Task: estimate the HSE result for an undercoordinated C site (three Si neighbors, one dangling bond) to which H has been added near the boundary between SiO₂ and the polar planes of 4H-SiC (model 3) (4H-SiC(0001̄) C-face/SiO₂, interface no. 2, 0.9 Å on the semiconductor side) (remark: one site in one model; a lower structure may be missing; this method missed its lab check).
Answer: binding energy (positive if bound) relative to interstitial H 5.0 Å into the 4H-SiC (Fermi level at the VBM of 4H-SiC) 2.57 eV, binding energy (positive if bound) relative to interstitial H 5.0 Å into the 4H-SiC (Fermi level at mid-gap of 4H-SiC) 4.13 eV and binding energy (positive if bound) relative to interstitial H 5.0 Å into the 4H-SiC (Fermi level at the CBM of 4H-SiC) 1.99 eV